Simulation summary

crystal & space group & system & method & result & measured \\
\hline
ZrSiO4 & I41/amd & +4.5% biaxial strain in the (110) plane, other dimensions held & M11-L & calculated min. direct gap 4.659 eV & - \\
Ga₇NAs₆ & R3 & on the lattice of Al7NAs6 & HISS & calculated min. direct gap 1.586 eV & - \\
GeSi₂ & P-3m1 & - & evGW0@r²SCAN & calculated min. direct gap 1.998 eV & - \\
Pb3HfTi2O9 & P4mm & - & HISS & calculated min. direct gap 4.254 eV; reciprocal of the direction-averaged inverse hole effective mass 0.515 m0 & - \\
RbNaTe & P-62m & - & DFT-HSE06 & calculated min. direct gap 1.668 eV & - \\
gamma-indium(II) selenide & - & at 2 GPa & HSE06+D3(BJ) & calculated min. direct gap 1.183 eV & InSe (rhombohedral, R3m) at ambient pressure: smallest direct gap 1.35 eV \\
ZnHgBeSe₃ & Imm2 & on the lattice of BeHgZnS3 & DFT (LDA) & calculated min. direct gap 1.105 eV & - \\
Ba3SrHf4O12 & Amm2 & - & DFT-HSE06 & calculated min. direct gap 5.351 eV & - \\